pristine Cu(111) compared to a-SiO$_2$ with a surface OH density of 4.1 per nm², initial uptake of (diisopropylamino)silane after the inhibitor butanethiol (100 Pa; a full layer wherever it stays), P$_{prec}$ = 10 Pa
functional: transition-state theory on optB88-vdW//r2SCAN+rVV10 (no better than guessing on published processes)
remark: r2SCAN+rVV10 missed its lab check on sticking probabilities; first steps on ideal surfaces, not a film's selectivity; one patch of a glass that a learned potential made; the reference surface relaxed to a lower form; the slab has a lower form; this approach missed its lab check on selectivity; uptake on Cu(111) is rough
log10 of the uptake rate on Cu(111) over that on SiO2 (150 °C): -37.8
log10 of the uptake rate on Cu(111) over that on SiO2 (250 °C): -31.6